Crystal  Symmetry  Functional  Result
NiRh3Ge  Cmcm, No. 63  r2SCAN meta-GGA  worst-axis ρ0λ 39.8 ×10⁻¹⁶ Ω m²
YVFe2  P4/mmm, No. 123  r2SCAN meta-GGA  worst-axis ρ0λ 15.3 ×10⁻¹⁶ Ω m²; spin polarization P of the electric current 20 %
TaNi2Se2S  P21/m, No. 11  r2SCAN+rVV10  worst-axis ρ0λ 90.4 ×10⁻¹⁶ Ω m²
Ba2Mg2Ga  C2/c  r2SCAN meta-GGA  worst-axis ρ0λ 68.7 ×10⁻¹⁶ Ω m²